Computed values

At the PET-OMat-S+D3(BJ) (machine-learned potential) level, As substituting for S (site 1 of 4) in W3MoS8 (Pmm2) (1 in 16) shows a substitution energy of 1.74 eV.
At the r2SCAN level, MgCo6Si5Ge (P-6m2, #187) shows a cell volume per atom of 11.8 Å³ per atom.
According to PBE, the (010) ZrGeO4 surface (Cmmm, #65) (10.1 Å thick layer) has an ionisation energy of 6.94 eV.
At the PBEsol level, the (11-20) CdCuS2 surface (P3m1, #156) (7.6 Å thick layer) shows a mean distance to the closest neighbouring atom of 2.277 Å, a slab thickness between the outermost nuclei of 6.551 Å and a minimum nearest-neighbour distance of 2.171 Å.
At the PBEsol level, neutral Ge on the Si site (next to 1 Ge, 3 Mo, 4 Si and 2 W) in W2MoGe2Si4 (Fmm2, #42) (supercell size: 27 atoms, reference: pure elements) shows a formation energy E_f of 0.61 eV.
At the PBEsol level, a neutral Pd self-interstitial in ordered Zr0.5Ti0.5PdSi2 (Pm, #6) (supercell size: 32 atoms, reference: pure elements) (remark: doubtful: the cell, or its vacuum, may be too small for this result) shows a formation energy E_f of -0.50 eV.
According to PET-OMAD-S (machine-learned potential), InGaAlAs3 (P3m1) has a heat of formation of -0.29 eV atom⁻¹.
According to PBE+D3(BJ), CdTeMoO6 (P-421m, #113) has a heat of formation of -1.57 eV atom⁻¹.